First-principles data

Crystal & System & Method & Pd–F distance (center to ligand) [Å] & Shortest centre–ligand Pd–O bond distance [Å] & Longest Pd–O distance from the central atom to a ligand [Å] & Smallest fluorine–palladium–oxygen angle [degrees] & Maximum F-Pd-O angle [degrees] & Bond angle ∠(O–Pd–O) [degrees] \\
\hline
gaseous PdF(hfac) & name: fluoro(hexafluoroacetylacetonato)palladium & ωB97X-D3(BJ) & 1.869 & 1.977 & 1.984 & 93 & 173 & 94 \\